DFT results

crystal; space group; case; method; remark; diffusion barrier in the (010) plane without zero-point correction [eV]; ZPE-corrected (010) in-plane migration barrier (ZPE from r2SCAN) [eV]
TiSi2; Cmcm, No. 63; iodine interstitial migration, resting state: I_Si + kicked-out Si; PBEsol on rescaled r2SCAN geometries; "not checked against measurements; the lowest interstitial has a host atom off its site, which may take a high barrier to reach; the small cell strains the interstitial, raising its energy; the small cell strains the saddle, raising its energy; a lower path may have been missed; reaching this path from the most stable site may cost more"; 2.34; 2.33